DFT results

* Mn3C2 [R-3c], (0001) surface, 8.8 Å film: PBEsol D(E) averaged from about 0.2 eV below to about 0.2 eV above E_F 0.872 states/eV per atom, spin polarization around the Fermi energy -21.24 %, largest atomic spin magnetic moment 2.043 μ_B
* Cu5Ni [P-3m1], (11-20) surface plane, 3.8 Å thin film: WC electron work function 4.41 eV
* Se7TaTeW3 [P3m1], neutral W vacancy (site 3 of 3), supercell size: 48 atoms: r2SCAN D(E) averaged from about 0.4 eV below to about 0.4 eV above E_F 0.427 states/eV per atom
* ordered Sn0.25Ge0.5Si0.25Se2 [P2], Ga dopant on a Ge site (site 2 of 2), 1 in every 8 substituted: BEEF-vdW (remark: doubtful: it includes the strain energy of another functional's geometry) substitutional energy 0.11 eV